First-principles data

## monoclinic CaV2O5 (P2_1/m), Pb_V defect, 1/8 substitution
r2SCAN+rVV10 results
remark: doubtful: it includes the strain energy of another functional's geometry
substitution energy: 5.37 eV

## Pt2PdB (Cmcm)
TM results
remark: doubtful: it includes the strain energy of another functional's geometry
formation energy from the elements: -0.21 eV atom⁻¹

## orthorhombic In3Te (001) surface (Pnma), 9.7 Å thick film
r2SCAN results
work function φ: 3.95 eV

## orthorhombic La2Pd3AuAs4 (C222), Y_La defect, 1/6 substitution
HSE06 results
substitution energy: 0.91 eV

## orthorhombic zinc metagermanate (ZnGeO3) (Pnma), In_Zn defect, 1/8 substitution
r2SCAN results
cell parameter a: 5.124 angstrom
b: 7.392 angstrom
lattice parameter c: 5.046 angstrom
avg. dopant–NN distance (4 neighbors): 2.141 angstrom
ΔV_atom/V_atom: 3.193 %

## rhombohedral Ba3W2O9 (R-3m), Cs_Ba defect (site 2 of 2), 1/6 substitution
r2SCAN results
calculated maximum gap around the Fermi energy: 3.146 eV
calculated occupied-unoccupied gap: 0.000 eV

## triclinic antimony monophosphide (SbP) (P-1), 2D form, layer count 1
r2SCAN+D3(BJ) results
average nearest-neighbor distance: 2.388 angstrom
thickness between the outermost atoms: 2.732 angstrom
cell parameter a: 3.195 angstrom
b: 11.65 angstrom

## Ti12Mo2FeNi (Cmmm)
PET-OMat-S (machine-learned potential) results
aggregate shear-wave velocity VS: 2.719 km s⁻¹
elastic Debye temperature θD: 361.4 K

## monoclinic K5AuCl4 (010) surface (C2/m), 4.4 Å thick film
r2SCAN results
ionisation energy: 5.17 eV

## hexagonal Pt2Sn3 (P6_3/mmc), Sc_Pt defect, Sc doping level: 25%
vdW-DF3-opt1 results
N(E) within ~0.4 eV of EF: 0.412 states/eV per atom

## tetragonal Rb2VCl4Br2 (101) surface (I4/mmm), 11.5 Å thick film
MACE-MPA-0 (machine-learned potential) results
surface energy: 0.05 J m⁻²

## tetragonal Sr2Rh3PtGa4 (P-4m2)
HSEsol results
N(E) within ~0.4 eV of EF: 0.308 states/eV per atom

## MgZn5S5Se (P3m1)
HSE06 results
calculated maximum gap around the Fermi energy: 2.707 eV
calculated occupied-unoccupied gap: 2.707 eV

## BeCdSe2 (Pmn21), Mg substituting for Be, 1 in 8
r2SCAN results
substitution energy: -1.09 eV

## Hg2Zn3Se5 (Imm2), (100) surface, 4.1 Å film
SevenNet-0 (machine-learned potential) results
surface energy: 0.16 J m⁻²

## tetragonal La4PSeS2 (I-4m2)
HSE12s results
N(E) within ~0.4 eV of EF: 0.377 states/eV per atom
energy relative to the composition-weighted average of La4PSe3 and La4PS3 in their I4/mmm forms: 8.502 meV/atom